Calculated properties

We ran ωB97M-V//ωB97X-D3(BJ) on gas-phase cleavage of GeCl(NH2)2⁺ into GeCl(NH2) and NH2 with charge retention on NH2 (remark: not checked against measurements) and found that its dissociation energy at 0 K is 5.67 eV. When an O atom (of a hydroxyl; neighbours Ga at 1.91 Å (which has 5 O), In at 2.23 Å (6 O), Zn at 2.24 Å (6 O); H at 0.994 Å; 0.99 Å from the defect) at interstitial H (charge +1; as a hydroxyl; nearest metals Ga at 2.3 Å, Zn at 2.5 Å, In at 2.6 Å, In at 2.9 Å and Ga at 2.9 Å) in a-In–Ga–Zn–O with cation ratio In:Ga:Zn = 1:3:6 is calculated with DFT (r2SCAN) (remark: such values missed their lab check; a learned potential made the glass), the quadrupole coupling C_Q of ¹⁷O is -5.40 MHz and the field-gradient asymmetry η is 0.54. When a Zn atom (bonded to 4 O; to 5 O without the defect; 3.02 Å from the defect) at an O vacancy holding one H (charge +1; as H on metal; the missing O was bonded to 4 Zn; nearest metals Zn at 2.0 Å, Zn at 2.0 Å, Zn at 2.0 Å, Zn at 3.0 Å and Zn at 3.4 Å) in a-In–Ga–Zn–O with cation ratio In:Ga:Zn = 1:1:4 is calculated with LAK on r2SCAN geometries (remark: such values missed their lab check; a learned potential made the glass), the quadrupole coupling C_Q of ⁶⁷Zn is -5.6 MHz. When SO2-adsorbed hydroxylated m-HfO2 (-111) surface, 2.3 bridging and 2.3 terminal OH groups/nm² (coverage 0.76 per nm², intact) is calculated with ωB97M-V//r2SCAN+rVV10 (remark: not checked against measurements), the adsorption energy (negative if bound) is -1.75 eV. When a short-circuited RuAl(110)/HfO2(001)/RuAl(110) capacitor with a ferroelectric Pca2_1 film (8 cation planes thick, CsCl-type RuAl strained to fit the film, abrupt single-domain model, polarization counted from cubic fluorite, at the interface that the polarization points toward) is calculated with r2SCAN+rVV10 (remark: not checked against measurements), the areal density of contacts from the film's O to the electrode's Al is 3.8 per nm², the shortest length of contacts from the film's O to the electrode's Al is 1.97 Å, the mean length of contacts from the film's O to the electrode's Al is 2.01 Å, the areal density of contacts from the film's O to the electrode's Ru is 6.4 per nm², the shortest length of contacts from the film's O to the electrode's Ru is 2.14 Å and the mean length of contacts from the film's O to the electrode's Ru is 2.26 Å. When a Zn atom (bonded to 4 O; 3.06 Å from the defect) at interstitial H (charge -1; as a hydroxyl; nearest metals Zn at 2.3 Å, Zn at 2.4 Å, In at 2.5 Å, Zn at 2.8 Å and Zn at 3.1 Å) in a-In–Ga–Zn–O with cation ratio In:Ga:Zn = 1:1:2 is calculated with DFT (r2SCAN) (remark: such values missed their lab check; a learned potential made the glass; metals trap two of the electrons, and in HSE06 such forms are almost never as stable as charge +1; the sign means little, as η is near 1), the quadrupole coupling C_Q of ⁶⁷Zn is 27.5 MHz and the field-gradient asymmetry η is 0.99. When SiHOH adsorbed on the Mo(110) surface is calculated with r2SCAN+rVV10//rev-vdW-DF2 (remark: the same calculation in rev-vdW-DF2 missed its lab check), the formation energy (against H2O(g), SiH4(g) and H2(g)) is -2.83 eV. When a Si dangling bond (backed by three C) near the interface of Al2O3 on 4H-SiC(0001) (0.8 Å into the 4H-SiC from interface 1, the Si face, (0001), of 4H-SiC against Al2O3, total charge 0, reaction: Si• + H2O → Si-OH + H) is calculated with HSE06 + transition-state theory with a kT/h prefactor (remark: one path at one site in one model; an end point may not be fully relaxed; more than one step, with one saddle converged; not checked against measurements), the log10 of the zero-point-corrected forward rate per second (at 125 °C) is 9.6 and the log10 of the zero-point-corrected forward rate per second (at 400 °C) is 11.2. We ran r2SCAN+SOC on tetragonal Au2 Si2 Y1 (#139) (remark: not checked against measurements) and found that its product ρλ of resistivity and mean free path (constant mean free path, along a) is 18.5 ×10⁻¹⁶ Ω m², its product ρλ of resistivity and mean free path (constant mean free path, along c) is 15.9 ×10⁻¹⁶ Ω m² and its product ρλ of resistivity and mean free path (constant mean free path, averaged over directions) is 17.6 ×10⁻¹⁶ Ω m². When a Mg-for-Al substitution complexed with interstitial H (Mg_Al–H_i) in theta-Al2O3 (in its lowest form at each charge) is calculated with hybrid DFT (HSE06) (remark: the pair may not be bound; not checked against measurements), the relaxation volume (charge -2, Fermi level at the valence band top) is 11.4 Å³, the relaxation volume (charge -2, Fermi level at the conduction band bottom) is -3.1 Å³, the slope of the formation energy with tensile biaxial strain in the (001) plane (charge -2, Fermi level at the valence band top) is -199 meV/% and the slope of the formation energy with tensile strain under uniaxial stress along [100] (charge -2, Fermi level at the valence band top) is -74 meV/%. When the reaction CH2C(C)CHC* → CH2CCHC* + C* on Ru(0001) precovered with 9.8 O per nm² (1.02 nm² cell) is calculated with harmonic transition-state theory on r2SCAN+rVV10//rev-vdW-DF2 (remark: the same calculation in rev-vdW-DF2 missed its lab check on clean surfaces' barriers; the layer rearranges into a higher form than its reference, and a lower one may exist; the barrier may be too high, as the path starts above the reactants' lowest state), the log10 of the forward rate constant in s⁻¹ (200 °C) is -8.5, the log10 of the forward rate constant in s⁻¹ (300 °C) is -4.7, the log10 of the forward rate constant in s⁻¹ (400 °C) is -2.1 and the log10 of the backward rate constant in s⁻¹ (300 °C, per site at unit coverages) is 3.1. We ran B2GP-PLYP-D3(BJ)//ωB97X-D3(BJ) on the gas-phase dissociative electron attachment e⁻ + n-C3F7OCF=CF2 → CF2CFOCF2CF2⁻ + CF3 (parent molecule: perfluoro(propyl vinyl ether)) (remark: not checked against measurements) and found that its thermochemical threshold energy at 0 K is 1.84 eV. When In on Si's site in beta-Si3N4 (P63/m) (charge -1) is calculated with PBEsol (partly with r2SCAN force constants) + T-matrix (remark: not checked against measurements; the defect's scattering is probably a little low; a weak resonance can come from the cell's size; this method makes the pure crystal's conductivity far too high), the resonant phonon-scattering frequency is 3.4 THz. We ran PBEsol + Boltzmann transport with a constant mean free path on hexagonal Hf5 Sb3 Zn1 (#193) (r2SCAN structure) (remark: not checked against measurements) and found that its transverse orbital magnetoresistance Δρ/ρ (averaged over three axes, with field times mean free path at 100 T nm) is 4.5 %, its transverse orbital magnetoresistance Δρ/ρ (averaged over three axes, with field times mean free path at 1000 T nm) is 78 %, its longitudinal orbital magnetoresistance Δρ/ρ (averaged over three axes, with field times mean free path at 100 T nm) is 2.3 % and its longitudinal orbital magnetoresistance Δρ/ρ (averaged over three axes, with field times mean free path at 1000 T nm) is 28 %. When interstitial O in a non-crystalline In-Ga-Zn mixed oxide (In:Ga:Zn = 2:1:1 by moles of metal) (at a site where it rests at charge 0 as a peroxide ion, with O bonded to Ga at 2.05 Å, In at 2.49 Å, In at 2.60 Å, and O bonded to In at 2.15 Å, In at 2.21 Å) is calculated with hybrid DFT (HSE06) (remark: a learned potential made the glass; not checked against measurements, and a related check on crystals missed; one site in one model; includes a lasting rearrangement of the glass), the transition level above valence band (0/-2) is 1.56 eV. We ran scalar-relativistic r2SCAN on an isolated pair of neutral Pd and Tl atoms (lowest electronic state found, relative to the separate atoms) (remark: not checked against measurements; lacks spin-orbit coupling, which matters here) and found that its interaction energy (1.1 Å apart) is 198.9 eV, its interaction energy (1.2 Å apart) is 129.6 eV, its interaction energy (1.3 Å apart) is 85.01 eV, its interaction energy (1.4 Å apart) is 55.10 eV, its interaction energy (1.5 Å apart) is 34.91 eV and its interaction energy (1.6 Å apart) is 21.50 eV. We ran DFT (r2SCAN) on migration of the H interstitial in hexagonal Al1 C1 Ta2 (#194) (at the highest saddle for diffusion within the (001) plane, H next to 2 Al and 1 Ta) (remark: rough, from a coarse k-mesh) and found that its relaxation volume is 1.0 Å³. When an O atom (neighbours In at 2.02 Å (which has 4 O), In at 2.06 Å (6 O), In at 2.22 Å (6 O); 3.05 Å from the defect) at an O vacancy holding one H (charge +1; as H on metal; the missing O was bonded to 3 In and 1 Ga; nearest metals Ga at 1.8 Å, In at 2.3 Å, In at 2.4 Å, In at 2.8 Å and In at 3.7 Å) in In-Ga-O in the amorphous phase (In:Ga at. ratio 3:1) is calculated with HSE06 ΔSCF on r2SCAN geometries (remark: not checked against measurements; a learned potential made the glass; without the cell's charged background, about 0.2 eV higher per unit of positive charge), the core-level O 1s binding-energy shift (relative to its element's mean in the defect-free film) is 0.34 eV. When Pca2_1 Hf0.5Zr0.5O2:(Y,Ti) with 6.25% Y and 3.12% Ti on the cation sublattice and 1.56% charge-compensating V_O on the O sublattice (stress-free, one quasi-random Zr15Hf14Y2TiO63 cell, lowest unconstrained path found for polarization reversal in 32 formula units) is calculated with r2SCAN+rVV10, the volume per cation site (at the transition state) is 33.78 Å³ and the theoretical band gap (at the transition state) is 3.31 eV. We ran DFT (r2SCAN) on the (111) surface plane of cubic N1 Ti1 (#225) (17.1 Å slab, with a stepped cut in a cell of 5.98 × 5.98 Å at 60°, on one of the slab's two faces, for the Ti atom 1.09 Å below the outermost atom) (remark: r2SCAN probably overstates the clean faces' magnetism) and found that its Bader charge is 1.65 e and its shortest Ti-N distance is 1.938 Å. When CH3CH2OH* + Cl* → CH3CH2O* + HCl* on Co(0001) is calculated with rev-vdW-DF2, the O-H distance in the transition state (breaking bond) is 1.89 Å, the H-Cl distance in the transition state (forming bond) is 1.33 Å, the magnitude of the transition state's imaginary frequency (rigid slab) is 80 cm-1, the net Bader charge on the adsorbate in the transition state is -0.60 e and the zero-point correction to the forward barrier is -0.13 eV. When gaseous Ru(OAc)2 (name: bis(acetato)ruthenium) is calculated with B2GP-PLYP-D3(BJ)//ωB97X-D3(BJ) (remark: the singlet is spin-contaminated, so the true gap is probably about twice this), the electronic energy of the singlet relative to the triplet is 0.41 eV. When interstitial Ir (Ir_i) in low quartz (SiO2) (in its lowest form at each charge) is calculated with hybrid DFT (HSE06) (remark: the supercell may bias an open shell's anisotropy; not checked against measurements), the change in formation energy at a hydrostatic volume change of -1.5% (charge +2, Fermi level at the valence band top) is 28 meV, the change in formation energy at a hydrostatic volume change of +1.5% (charge +2, Fermi level at the valence band top) is -14 meV, the change in formation energy at -2% biaxial strain in the (001) plane (charge +2, Fermi level at the valence band top) is 112 meV, the change in formation energy at +2% biaxial strain in the (001) plane (charge +2, Fermi level at the valence band top) is -38 meV, the change in formation energy at -1% strain under uniaxial stress along [100] in the most favourable orientation (charge +2, Fermi level at the valence band top) is 9 meV and the change in formation energy at +1% strain under uniaxial stress along [100] in the most favourable orientation (charge +2, Fermi level at the valence band top) is -24 meV. We ran scalar-relativistic MP2 on a pair of neutral Ti and Ta atoms in vacuum (lowest electronic state found, head-on collision, by centre-of-mass energy) (remark: not checked against measurements; lacks spin-orbit coupling, which matters here; less sure, as one determinant describes the pair poorly; far from CCSD(T), as second order isn't enough) and found that its distance of closest approach (at 1 eV) is 1.567 Å and its distance of closest approach (at 3 eV) is 1.527 Å. We ran ωB97M-V//ωB97X-D3(BJ) on the gas-phase ion-pair formation e⁻ + SiH(OMe)2 → Si(OMe)2⁺ + H⁻ + e⁻ (remark: not checked against measurements) and found that its thermochemical threshold energy at 0 K is 9.39 eV. We ran ωB97M-V//r2SCAN+rVV10 on the reaction Ni(HCOO)2* → Ni vacancy + Ni(HCOO)2(g) at a top Ni atom (originally bonded to 5 Cl) on NiCl2(10-14) slab (1.44 nm² cell) (remark: not checked against measurements; another spin state is close in energy) and found that its desorption energy of the etch product is 3.12 eV. When an In atom (neighbours O at 2.12, 2.13, 2.19, 2.31 and 2.59 Å; H at 1.82 Å; nearest metal In at 3.19 Å; 1.82 Å from the defect) at an O vacancy holding two H (charge 0; as two H on metals; the missing O was bonded to 4 In; nearest metals In at 2.1 Å, In at 2.2 Å, In at 2.7 Å, In at 3.0 Å and In at 3.5 Å) in amorphous In-Zn oxide (In:Zn = 2:1) is calculated with LAK on r2SCAN geometries (remark: such values missed their lab check, which had only other elements; a learned potential made the glass; the structure isn't a minimum in HSE06), the quadrupole coupling C_Q of ¹¹⁵In is 393 MHz and the field-gradient asymmetry η is 0.30. When the ligand-exchange equilibrium [VO2(OH)2]⁻ + H2O2 ⇌ [VO(O2)(OH)2]⁻ + H2O in water (ligand, in any protonation state: peroxide) is calculated with ωB97M-V/C-PCM//B3LYP-D4 with no outer waters (remark: not checked against measurements, and ωB97M-V/SMD's mean absolute error on binding constants is 8.1 log units), the log10 of the equilibrium constant at 25 °C is 5.2. We ran HSE06-D3(BJ)//r2SCAN+rVV10 on the reaction InCH3(g) → InCH3* (adsorption of a growth species) on clean Ga-adatom GaN(000-1)-(2×2) surface (1.05 nm² cell) (remark: not checked against measurements; a bond of the slab itself opens) and found that its adsorption energy (negative if bound) is -3.10 eV. When gaseous SiF2I (name: difluoroiodosilyl radical) is calculated with PBE0-D3(BJ)//ωB97X-D3(BJ) (remark: not checked against measurements), the vertical ionization energy is 9.34 eV, the vertical electron affinity is 1.86 eV, the adiabatic electron affinity is 2.76 eV and the anion vertical detachment energy is 3.40 eV. We ran r2SCAN+rVV10 on perovskite PrScO3 (remark: this method missed its lab check; 4f levels left out) and found that its theoretical band gap is 4.88 eV. Experimentally, it has a band gap of 4.74 eV. When gaseous RuO3F2⁺ (doublet, rearranged, cation of: difluorotrioxoruthenium) is calculated with ωB97X-D3(BJ), the highest Hirshfeld spin population on one O atom is 0.58 and the Hirshfeld spin population on each F atom is -0.01.